{"formula": "CsTe2O6", "sg": "#227", "case": "structure optimized with r2SCAN", "xc": "HSE06 + Boltzmann transport with a constant mean free path", "remark": "the same calculation in r2SCAN missed its lab check; its Fermi surface is small, so slight doping could change this greatly; the mean Hall coefficient's sign depends on the scattering that is assumed", "ordinary Hall coefficient R0 in the weak-field limit at 295 K (negative for electron-like carriers) [×10⁻¹⁰ m³/C]": 52.8}
{"formula": "Sn3PdBa", "sg": "#107", "case": "structure optimized with r2SCAN", "xc": "r2SCAN + spin-orbit coupling + Boltzmann transport with a constant mean free path", "remark": "the same calculation in r2SCAN missed its lab check; a component's sign depends on the scattering that is assumed", "normal Hall coefficient at 295 K (low field along a, negative for n-type conduction) [×10⁻¹⁰ m³/C]": -1.12, "ordinary Hall coefficient R0 in the low-field limit (T = 295 K, H ∥ c, negative for electrons) [×10⁻¹⁰ m³/C]": 3.75, "orientationally averaged weak-field ordinary Hall coefficient at 295 K [×10⁻¹⁰ m³/C]": 0.504}
{"formula": "Ga5Rh3", "sg": "#2", "case": "r2SCAN-relaxed structure, a < b < c", "xc": "LAK + Boltzmann transport with a constant mean free path", "remark": "the same calculation in r2SCAN missed its lab check; a component's sign depends on the scattering that is assumed", "orientationally averaged weak-field ordinary Hall coefficient at 295 K [×10⁻¹⁰ m³/C]": -1.12}
{"formula": "Sn2Al2Ba3", "sg": "#71", "case": "r2SCAN-relaxed structure, a < b < c", "xc": "PBEsol + Boltzmann transport with a constant relaxation time", "remark": "the same calculation in r2SCAN missed its lab check on Hall coefficients for a constant mean free path; the mean Hall coefficient's sign depends on the scattering that is assumed; so anisotropic that a polycrystal's value can lie far from the mean", "normal Hall coefficient at 295 K (low field along a, negative for n-type conduction) [×10⁻¹⁰ m³/C]": 20.9, "initial slope dρ_H/dB of the ordinary Hall resistivity for B ∥ b at 295 K (negative if electron-like) [×10⁻¹⁰ m³/C]": -7.29, "ordinary Hall coefficient R0 in the low-field limit (T = 295 K, H ∥ c, negative for electrons) [×10⁻¹⁰ m³/C]": 3.24, "orientationally averaged weak-field ordinary Hall coefficient at 295 K [×10⁻¹⁰ m³/C]": 5.62}
{"formula": "B2 OsSi", "case": "structure optimized with r2SCAN", "xc": "PBEsol + Boltzmann transport with a constant relaxation time", "remark": "the same calculation in r2SCAN missed its lab check on Hall coefficients for a constant mean free path; the mean Hall coefficient's sign depends on the scattering that is assumed", "ordinary Hall coefficient R0 in the weak-field limit at 295 K (negative for electron-like carriers) [×10⁻¹⁰ m³/C]": -0.286}
{"formula": "6H-AlCaSi", "case": "structure optimized with r2SCAN", "xc": "r2SCAN + Boltzmann transport with a constant relaxation time", "remark": "this method missed its lab check on Hall coefficients for a constant mean free path; the mean Hall coefficient's sign depends on the scattering that is assumed; so anisotropic that a polycrystal's value can lie far from the mean", "normal Hall coefficient at 295 K (low field along a, negative for n-type conduction) [×10⁻¹⁰ m³/C]": 2.63, "ordinary Hall coefficient R0 in the low-field limit (T = 295 K, H ∥ c, negative for electrons) [×10⁻¹⁰ m³/C]": -0.801, "orientationally averaged weak-field ordinary Hall coefficient at 295 K [×10⁻¹⁰ m³/C]": 1.49}
{"formula": "Ni4YAs2", "sg": "#136", "case": "structure optimized with r2SCAN", "xc": "HSE06 + Boltzmann transport with a constant mean free path", "remark": "the same calculation in r2SCAN missed its lab check; a component's sign depends on the scattering that is assumed", "normal Hall coefficient at 295 K (low field along a, negative for n-type conduction) [×10⁻¹⁰ m³/C]": 2.92, "ordinary Hall coefficient R0 in the low-field limit (T = 295 K, H ∥ c, negative for electrons) [×10⁻¹⁰ m³/C]": 3.79, "orientationally averaged weak-field ordinary Hall coefficient at 295 K [×10⁻¹⁰ m³/C]": 3.21}
{"formula": "GaNiY", "sg": "#62", "case": "at the r2SCAN equilibrium geometry, lattice constants ordered b < a < c", "xc": "PBEsol + Boltzmann transport with a constant relaxation time", "remark": "the same calculation in r2SCAN missed its lab check on Hall coefficients for a constant mean free path; a component's sign depends on the scattering that is assumed", "normal Hall coefficient at 295 K (low field along a, negative for n-type conduction) [×10⁻¹⁰ m³/C]": -1.85, "initial slope dρ_H/dB of the ordinary Hall resistivity for B ∥ b at 295 K (negative if electron-like) [×10⁻¹⁰ m³/C]": -5.90, "ordinary Hall coefficient R0 in the low-field limit (T = 295 K, H ∥ c, negative for electrons) [×10⁻¹⁰ m³/C]": 0.120, "orientationally averaged weak-field ordinary Hall coefficient at 295 K [×10⁻¹⁰ m³/C]": -2.54}
{"formula": "oP10-CrB4", "case": "r2SCAN cell and atomic positions, with b > a > c", "xc": "r2SCAN + Boltzmann transport with a constant relaxation time", "remark": "this method missed its lab check on Hall coefficients for a constant mean free path; so anisotropic that a polycrystal's value can lie far from the mean", "normal Hall coefficient at 295 K (low field along a, negative for n-type conduction) [×10⁻¹⁰ m³/C]": -2.67, "initial slope dρ_H/dB of the ordinary Hall resistivity for B ∥ b at 295 K (negative if electron-like) [×10⁻¹⁰ m³/C]": -28.9, "ordinary Hall coefficient R0 in the low-field limit (T = 295 K, H ∥ c, negative for electrons) [×10⁻¹⁰ m³/C]": 10.8, "orientationally averaged weak-field ordinary Hall coefficient at 295 K [×10⁻¹⁰ m³/C]": -6.93}
{"formula": "Be12W", "sg": "#139", "case": "structure optimized with r2SCAN", "xc": "r2SCAN + Boltzmann transport with a constant mean free path", "remark": "this method missed its lab check; a component's sign depends on the scattering that is assumed; the bands' parts of the mean Hall coefficient nearly cancel, so unequal scattering could change even its sign", "normal Hall coefficient at 295 K (low field along a, negative for n-type conduction) [×10⁻¹⁰ m³/C]": -0.488, "ordinary Hall coefficient R0 in the low-field limit (T = 295 K, H ∥ c, negative for electrons) [×10⁻¹⁰ m³/C]": 1.14, "orientationally averaged weak-field ordinary Hall coefficient at 295 K [×10⁻¹⁰ m³/C]": 0.054}
{"formula": "Ir3ScB4", "sg": "#176", "case": "structure optimized with r2SCAN", "xc": "PBEsol + Boltzmann transport with a constant relaxation time", "remark": "the same calculation in r2SCAN missed its lab check on Hall coefficients for a constant mean free path", "normal Hall coefficient at 295 K (low field along a, negative for n-type conduction) [×10⁻¹⁰ m³/C]": 45.4, "ordinary Hall coefficient R0 in the low-field limit (T = 295 K, H ∥ c, negative for electrons) [×10⁻¹⁰ m³/C]": 19.8, "orientationally averaged weak-field ordinary Hall coefficient at 295 K [×10⁻¹⁰ m³/C]": 36.9}
{"formula": "AlB2-type MgB2", "sg": "P6/mmm", "case": "r2SCAN structure", "xc": "r2SCAN + Boltzmann transport with a constant relaxation time", "remark": "this method missed its lab check on Hall coefficients for a constant mean free path", "normal Hall coefficient at 295 K (low field along a, negative for n-type conduction) [×10⁻¹⁰ m³/C]": -0.696, "ordinary Hall coefficient R0 in the low-field limit (T = 295 K, H ∥ c, negative for electrons) [×10⁻¹⁰ m³/C]": 2.26, "orientationally averaged weak-field ordinary Hall coefficient at 295 K [×10⁻¹⁰ m³/C]": 0.288}
{"formula": "InBa", "sg": "#63", "case": "r2SCAN cell and atomic positions, with b > a > c", "xc": "r2SCAN + Boltzmann transport with a constant mean free path", "remark": "this method missed its lab check; the mean Hall coefficient's sign depends on the scattering that is assumed; the bands' parts of the mean Hall coefficient nearly cancel, so unequal scattering could change even its sign", "normal Hall coefficient at 295 K (low field along a, negative for n-type conduction) [×10⁻¹⁰ m³/C]": 7.62, "initial slope dρ_H/dB of the ordinary Hall resistivity for B ∥ b at 295 K (negative if electron-like) [×10⁻¹⁰ m³/C]": 4.63, "ordinary Hall coefficient R0 in the low-field limit (T = 295 K, H ∥ c, negative for electrons) [×10⁻¹⁰ m³/C]": -6.03, "orientationally averaged weak-field ordinary Hall coefficient at 295 K [×10⁻¹⁰ m³/C]": 2.08}
{"formula": "Ti3LiS6", "sg": "#164", "case": "structure optimized with r2SCAN", "xc": "PBEsol + Boltzmann transport with a constant relaxation time", "remark": "the same calculation in r2SCAN missed its lab check on Hall coefficients for a constant mean free path; without dispersion, so weakly bound layers or chains may lie too far apart; so anisotropic that a polycrystal's value can lie far from the mean; numerically unsure, as it hardly conducts in one direction", "normal Hall coefficient at 295 K (low field along a, negative for n-type conduction) [×10⁻¹⁰ m³/C]": -11.7, "ordinary Hall coefficient R0 in the low-field limit (T = 295 K, H ∥ c, negative for electrons) [×10⁻¹⁰ m³/C]": -5.61, "orientationally averaged weak-field ordinary Hall coefficient at 295 K [×10⁻¹⁰ m³/C]": -9.67}
{"formula": "ZrP2", "sg": "#62", "case": "at the r2SCAN equilibrium geometry, lattice constants ordered b < a < c", "xc": "PBEsol + Boltzmann transport with a constant mean free path", "remark": "the same calculation in r2SCAN missed its lab check; the mean Hall coefficient's sign depends on the scattering that is assumed; so anisotropic that a polycrystal's value can lie far from the mean", "normal Hall coefficient at 295 K (low field along a, negative for n-type conduction) [×10⁻¹⁰ m³/C]": 22.8, "initial slope dρ_H/dB of the ordinary Hall resistivity for B ∥ b at 295 K (negative if electron-like) [×10⁻¹⁰ m³/C]": -45.6, "ordinary Hall coefficient R0 in the low-field limit (T = 295 K, H ∥ c, negative for electrons) [×10⁻¹⁰ m³/C]": -2.52, "orientationally averaged weak-field ordinary Hall coefficient at 295 K [×10⁻¹⁰ m³/C]": -8.45}
{"formula": "Nb3Ru5B2", "sg": "P4/mbm", "case": "r2SCAN structure", "xc": "r2SCAN + spin-orbit coupling + Boltzmann transport with a constant relaxation time", "remark": "the same calculation in r2SCAN missed its lab check on Hall coefficients for a constant mean free path; so anisotropic that a polycrystal's value can lie far from the mean", "normal Hall coefficient at 295 K (low field along a, negative for n-type conduction) [×10⁻¹⁰ m³/C]": 0.092, "ordinary Hall coefficient R0 in the low-field limit (T = 295 K, H ∥ c, negative for electrons) [×10⁻¹⁰ m³/C]": 53.6, "orientationally averaged weak-field ordinary Hall coefficient at 295 K [×10⁻¹⁰ m³/C]": 17.9}
{"formula": "SrAu2Sn2", "sg": "P4/nmm", "case": "r2SCAN structure", "xc": "LAK + Boltzmann transport with a constant relaxation time", "remark": "the same calculation in r2SCAN missed its lab check on Hall coefficients for a constant mean free path", "normal Hall coefficient at 295 K (low field along a, negative for n-type conduction) [×10⁻¹⁰ m³/C]": 5.74, "ordinary Hall coefficient R0 in the low-field limit (T = 295 K, H ∥ c, negative for electrons) [×10⁻¹⁰ m³/C]": -1.51, "orientationally averaged weak-field ordinary Hall coefficient at 295 K [×10⁻¹⁰ m³/C]": 3.33}
{"formula": "In2Au4K", "sg": "#140", "case": "structure optimized with r2SCAN", "xc": "LAK + Boltzmann transport with a constant mean free path", "remark": "the same calculation in r2SCAN missed its lab check; so anisotropic that a polycrystal's value can lie far from the mean", "normal Hall coefficient at 295 K (low field along a, negative for n-type conduction) [×10⁻¹⁰ m³/C]": -2.27, "ordinary Hall coefficient R0 in the low-field limit (T = 295 K, H ∥ c, negative for electrons) [×10⁻¹⁰ m³/C]": 9.24, "orientationally averaged weak-field ordinary Hall coefficient at 295 K [×10⁻¹⁰ m³/C]": 1.57}
{"formula": "Au2BaSb2", "sg": "#11", "case": "at the r2SCAN equilibrium geometry, lattice constants ordered b < a < c", "xc": "HSE06 + Boltzmann transport with a constant relaxation time", "remark": "the same calculation in r2SCAN missed its lab check on Hall coefficients for a constant mean free path; without dispersion, so weakly bound layers or chains may lie too far apart; so anisotropic that a polycrystal's value can lie far from the mean", "orientationally averaged weak-field ordinary Hall coefficient at 295 K [×10⁻¹⁰ m³/C]": 5.28}
{"formula": "PdLa", "sg": "#63", "case": "after r2SCAN structural relaxation, unit cell with a < c < b", "xc": "LAK + Boltzmann transport with a constant relaxation time", "remark": "the same calculation in r2SCAN missed its lab check on Hall coefficients for a constant mean free path", "normal Hall coefficient at 295 K (low field along a, negative for n-type conduction) [×10⁻¹⁰ m³/C]": -1.48, "initial slope dρ_H/dB of the ordinary Hall resistivity for B ∥ b at 295 K (negative if electron-like) [×10⁻¹⁰ m³/C]": 0.524, "ordinary Hall coefficient R0 in the low-field limit (T = 295 K, H ∥ c, negative for electrons) [×10⁻¹⁰ m³/C]": -0.391, "orientationally averaged weak-field ordinary Hall coefficient at 295 K [×10⁻¹⁰ m³/C]": -0.450}
{"formula": "YNiGa2", "sg": "Cmcm", "case": "r2SCAN structure, axes a < c < b", "xc": "r2SCAN + spin-orbit coupling + Boltzmann transport with a constant relaxation time", "remark": "the same calculation in r2SCAN missed its lab check on Hall coefficients for a constant mean free path; so anisotropic that a polycrystal's value can lie far from the mean", "normal Hall coefficient at 295 K (low field along a, negative for n-type conduction) [×10⁻¹⁰ m³/C]": 0.838, "initial slope dρ_H/dB of the ordinary Hall resistivity for B ∥ b at 295 K (negative if electron-like) [×10⁻¹⁰ m³/C]": 2.88, "ordinary Hall coefficient R0 in the low-field limit (T = 295 K, H ∥ c, negative for electrons) [×10⁻¹⁰ m³/C]": 3.77, "orientationally averaged weak-field ordinary Hall coefficient at 295 K [×10⁻¹⁰ m³/C]": 2.50}
{"formula": "Mg2Ir5GaB2", "sg": "P4/mbm", "case": "r2SCAN structure", "xc": "HSE06 + Boltzmann transport with a constant relaxation time", "remark": "the same calculation in r2SCAN missed its lab check on Hall coefficients for a constant mean free path", "normal Hall coefficient at 295 K (low field along a, negative for n-type conduction) [×10⁻¹⁰ m³/C]": 2.99, "ordinary Hall coefficient R0 in the low-field limit (T = 295 K, H ∥ c, negative for electrons) [×10⁻¹⁰ m³/C]": 4.67, "orientationally averaged weak-field ordinary Hall coefficient at 295 K [×10⁻¹⁰ m³/C]": 3.55}
{"formula": "GaPtHf", "sg": "#190", "case": "structure optimized with r2SCAN", "xc": "r2SCAN + Boltzmann transport with a constant mean free path", "remark": "this method missed its lab check; a component's sign depends on the scattering that is assumed; so anisotropic that a polycrystal's value can lie far from the mean", "normal Hall coefficient at 295 K (low field along a, negative for n-type conduction) [×10⁻¹⁰ m³/C]": -3.69, "ordinary Hall coefficient R0 in the low-field limit (T = 295 K, H ∥ c, negative for electrons) [×10⁻¹⁰ m³/C]": -10.5, "orientationally averaged weak-field ordinary Hall coefficient at 295 K [×10⁻¹⁰ m³/C]": -5.96}
{"formula": "Ag8Ca3", "sg": "#229", "case": "structure optimized with r2SCAN", "xc": "r2SCAN + Boltzmann transport with a constant mean free path", "remark": "this method missed its lab check; the bands' parts of the mean Hall coefficient nearly cancel, so unequal scattering could change even its sign", "ordinary Hall coefficient R0 in the weak-field limit at 295 K (negative for electron-like carriers) [×10⁻¹⁰ m³/C]": -3.67}